{"formula": "Sr2RhPd3Ge4", "sg": "P-4m2", "xc": "DFT (r2SCAN)", "imaginary part of the interband dielectric function at 0.5 eV": 38, "imaginary part of the interband dielectric function at 0.75 eV": 43, "imaginary part of the interband dielectric function at 1 eV": 41, "imaginary part of the interband dielectric function at 1.25 eV": 28, "imaginary part of the interband dielectric function at 1.5 eV": 21, "imaginary part of the interband dielectric function at 2 eV": 12}